DFT results

Q: What does r2SCAN give for a Ga atom (bonded to 4 O at 1.80 to 1.93 Å) in low-density amorphous structure of InGaZnO4 at 5.53 grams per cubic centimetre (no defects, quench #7) (remark: such values missed their lab check; a learned potential made the glass)?
A: The C_Q (e²qQ/h) of ⁷¹Ga is 16.9 MHz and the quadrupole asymmetry parameter η is 0.66.